Simulation summary

Formula, Space group, Case, Functional, Remark, Result
Cl adatom on a freestanding 1T-phase HfS₂ monolayer, -, -, hybrid DFT (HSE06), "such sites, shapes and spins missed their lab check", "total magnetic moment (spin only) in charge state +1 0.0 Bohr magnetons; nearest-neighbor Cl–S distance in charge state +1 2.00 Å; Cl atom height h relative to the outer atomic plane of the sheet at charge +1 1.92 Å; Cl Bader charge, charge state +1 -0.16 e; total magnetic moment (spin only) in charge state 0 1 Bohr magnetons; nearest-neighbor Cl–S distance in charge state 0 2.35 Å"
"Si₀.₅Ge₀.₅(100)-(2×1) with one Cl per dimer atom, after F substitution of 6.5 Cl per nm²", -, "reaction Cl(surface) + 1/2 F2(g) → F(surface) + 1/2 Cl2(g), 1.23 nm² supercell", r2SCAN+rVV10, "this method missed its lab check on metals; a rebuilt layer, which a real surface needn't reach; one random arrangement of the alloy", "integral reaction energy at this coverage, averaged from zero coverage -1.96 eV"
aqueous [Fe(CN)(H2O)5]²⁺, -, "octahedral, sextet, ligand bound by 1 C; ligand, in any protonation state: cyanide", ωB97M-V/SMD//B3LYP-D4 with 12 explicit outer waters, a structure keeps a stray imaginary mode, sum of IAO charges on the outer-shell water molecules 0.84 e
4H-SiC, "P6₃mc, #186", "tantalum interstitial defect, 4H polytype, charge -1, atom: Si with 4 C at 1.87 to 2.03 Å and 1 Ta at 2.39 Å, 2.4 Å from the defect", HSE06 ΔSCF on r2SCAN geometries, such values missed their lab check; the frozen core may make Si's shifts 10 to 20% too large, Si 2p BE shift referenced to the same crystallographic site in the pristine host -0.70 eV; Si 2p core-level shift with respect to the site-averaged pristine bulk value -0.72 eV
"thermal ALD of Al3Ta on Al-terminated Al3Ta(110) from TaCl5, then AlH3(N(CH3)3)", -, "doses: 10 Pa for 2 s then 100 Pa for 10 s, with 5 s purges", a mean-field microkinetic model on RPBE//rev-vdW-DF2 (worse than guessing on published processes), "this model missed its lab check; some by-products' volatility is assumed; saturation is unsure, as dense layers rebuild the surface; growth; the co-reactant alone keeps depositing its own metal", net Al gain per ALD cycle at a substrate temperature of 100 °C 0.73 atoms/nm²; net Ta gain per ALD cycle at a substrate temperature of 100 °C 0.24 atoms/nm²
amorphous oxide of In and Zn in the atomic ratio 1:2, -, "O atom (bonded to 4 Zn; 3.89 Å from the defect) at an O vacancy (charge 0; the missing O was bonded to 2 In and 3 Zn; nearest metals Zn at 2.0 Å, In at 2.0 Å, Zn at 2.1 Å, In at 2.2 Å and Zn at 2.5 Å)", LAK on r2SCAN geometries, such values missed their lab check; a learned potential made the glass; it may ionize in a larger cell, ¹⁷O quadrupole coupling constant (C_Q) 2.35 MHz
β-Si3N4, P63/m, "Y on Si's site, charge -2, spin 1/2, about Cs symmetry, nucleus: N with 2 Si at 1.62 to 1.65 Å and 1 Y at 2.11 Å, 2.11 Å from the atom with the most spin, mean of 2 alike", hybrid DFT (HSE06), this charge is never the stable one, ¹⁴N A-tensor eigenvalue of smallest magnitude 8.77 MHz; principal component of A(¹⁴N) with the second-largest magnitude 9.03 MHz; largest-magnitude principal value of the ¹⁴N hyperfine tensor 12.2 MHz; core-polarization correction to the ¹⁴N Fermi-contact hyperfine coupling -0.31 MHz
Co(0001) (clean surface), -, "reaction Ru(EtCp)2 → Ru(EtCp)* + EtCp* (Ru(EtCp)2 = bis(ethylcyclopentadienyl)ruthenium) at a full inhibitor layer of aniline (bound by aniline → C6H6N* + ½ H2; 2.0 per nm²), less one molecule per cell,, surface cell area 1.47 nm²", optB88-vdW//r2SCAN+rVV10, not checked against measurements, energy change of reaction from isolated reactants to adsorbed products -1.68 eV
θ-CuAl2, I4/mcm, Al on Cu's site, RPBE, not checked against measurements, relaxation volume ΔV_rel 7.5 Å^3; rate of change of formation energy with (001) in-plane biaxial tensile strain -52 meV/%; formation energy change per unit tensile strain under [100] uniaxial stress -17 meV/%
"W(CO)₆ adsorbate on a bare silicon (100) substrate, p(2×2) buckled-dimer surface", -, molecularly adsorbed at 0.85 per nm², r2SCAN+rVV10, "at best metastable, as a reacted form is lower in r2SCAN+rVV10", shortest bond from adsorbate C to surface Si 1.96 Å; shortest bond from adsorbate O to surface Si 1.83 Å; maximum change in C–O bond length upon adsorption 0.168 Å; maximum change in W–C bond length upon adsorption 0.107 Å
restructured bare (001) surface of monoclinic HfO₂ following uptake of 11.4 HCl per nm², -, 1.05 nm² supercell, HSE06//r2SCAN+rVV10, "a rebuilt layer, which a real surface needn't reach", "valence band edge of the top half of the slab, referenced to the vacuum level -8.86 eV; conduction band minimum of the slab's upper half relative to vacuum -3.25 eV"
Co-doped tetragonal (P42/nmc) Hf₀.₅Zr₀.₅O₂ with Co on 3.12% of cation sites and compensating vacancies on 1.56% of O sites, -, "zero pressure, one Zr₁₆Hf₁₅CoO₆₃ SQS", hybrid DFT (HSE06), not checked against measurements, calculated energy gap (counting any defect levels) 4.7 eV